Calculated properties

Task: estimate the r²SCAN+rVV10+SOC result for a neutral Sn-on-Ag antisite (next to 10 Ag and 2 Sn) in Ag7Sn in Fm-3m (32-atom cell).
Answer: mean density of states in a window of roughly ±0.4 eV centred on EF 0.272 states/eV per atom

Q: What does LDA give for neutral antisite indium on the lanthanum sublattice (InLa) (8-fold site) in La₃YIn₄ in #123 (32-atom cell)?
A: The mean density of states in a window of roughly ±0.4 eV centred on EF is 0.756 states/eV per atom.

Q: What does rMS-RPBEl give for ZrIr3B4 in P63/m?
A: The mean density of states in a window of roughly ±0.4 eV centred on EF is 0.258 states/eV per atom.

Q: What does PBEsol give for VPt2Pd6 in Fmmm?
A: The mean density of states in a window of roughly ±0.4 eV centred on EF is 1.043 states/eV per atom.

Task: estimate the PBEsol result for Ba₂Pt₂Ga₂SnPbGe₂ in #5.
Answer: mean density of states in a window of roughly ±0.4 eV centred on EF 0.368 states/eV per atom, Voigt–Reuss–Hill shear modulus 36.21 GPa, VRH-averaged elastic modulus E 92.95 GPa, highest phonon frequency at q = 0 for the cell used in the calculation 212.6 cm-1, alloy formation enthalpy from the Aem2 parent compounds BaPtGaSnGe and BaPtGaPbGe 2.314 meV atom⁻¹ and polycrystalline Poisson's ratio ν (Hill average) 0.283

Task: estimate the BLYP result for a neutral Ag-on-Bi antisite (site 2 of 2) in PtAgBi2O6 in R3 (30-atom cell) (remark: doubtful: the average over energy may be far from the value at the Fermi level itself, and can even change the other way).
Answer: mean density of states in a window of roughly ±0.4 eV centred on EF 0.367 states/eV per atom

Q: What does PBEsol give for a neutral N vacancy in CaLa2SbN in P4/mmm (40-atom cell)?
A: The mean density of states in a window of roughly ±0.4 eV centred on EF is 0.745 states/eV per atom.

Q: What does r2SCAN give for bromine on the sulfur site (BrS) (next to 2 Mo and 1 Ta) in Ta₂NbMoS₈ in #25 (1 in 16)?
A: The mean density of states in a window of roughly ±0.4 eV centred on EF is 0.421 states/eV per atom.

Task: estimate the HSEsol result for palladium on the copper site (PdCu) (next to 8 Cu and 4 Pt) in Pt₂AuCu₅ in #139 (1 in 20).
Answer: mean density of states in a window of roughly ±0.4 eV centred on EF 0.256 states/eV per atom

Q: What does rMS-RPBEl give for Hf₂Ti₂SSe₇ in #156 (remark: doubtful: the average over energy may be far from the value at the Fermi level itself, and can even change the other way)?
A: The mean density of states in a window of roughly ±0.4 eV centred on EF is 0.198 states/eV per atom.

Task: estimate the MS1 result for neutral antisite palladium on the germanium sublattice (PdGe) (site 1 of 3) in La₂Pd₃TiGe₄ in #115 (30-atom cell).
Answer: mean density of states in a window of roughly ±0.4 eV centred on EF 0.511 states/eV per atom

Q: What does HSE06 give for Y₅CS₅ in #12?
A: The mean density of states in a window of roughly ±0.4 eV centred on EF is 0.180 states/eV per atom.

Q: What does HSE06 give for W₂TiSiC₄ in #156 (remark: doubtful: the average over energy may be far from the value at the Fermi level itself, and can even change the other way)?
A: The mean density of states in a window of roughly ±0.4 eV centred on EF is 0.317 states/eV per atom.

Q: What does PBEsol give for neutral antisite aluminum on the germanium sublattice (AlGe) in CoAl₆Ge₂ in #157 (27-atom cell)?
A: The mean density of states in a window of roughly ±0.4 eV centred on EF is 0.268 states/eV per atom.

Q: What does r²SCAN+SOC give for a neutral native lanthanum interstitial (Laᵢ) in BaLaSb in #139 (30-atom cell)?
A: The mean density of states in a window of roughly ±0.4 eV centred on EF is 0.989 states/eV per atom.

Q: What does r²SCAN+SOC give for Ti₂CuSn in #123?
A: The mean density of states in a window of roughly ±0.4 eV centred on EF is 0.952 states/eV per atom.